crystal  case  functional  remark  free energy of intermediate 1 (adduct) at 25 °C with respect to the separated reactants [kJ mol⁻¹]  Gibbs free energy of TS2 (Si–O bond formation) relative to the separated reactants at 25 °C [kJ mol⁻¹]  free energy of intermediate 2 (an adduct) with respect to the isolated reactants at 25 °C [kJ mol⁻¹]  G(TS3) − G(separated reactants) at 25 °C for Si–As bond breaking with 2 H transfers [kJ mol⁻¹]  Gibbs free energy change from the separated reactants to the product complex at 25 °C [kJ mol⁻¹]
aqueous cleavage of the Si-As bond of SiF3-AsH2 (a cluster model of arsenic-doped silicon) by F⁻  3 further explicit waters, etchant at 1 mol/L, associative path  LC-ωPBE-D3(BJ)/SMD//B3LYP-D4  this method missed its lab check  -16.3  7.7  -2.5  39.2  -92.9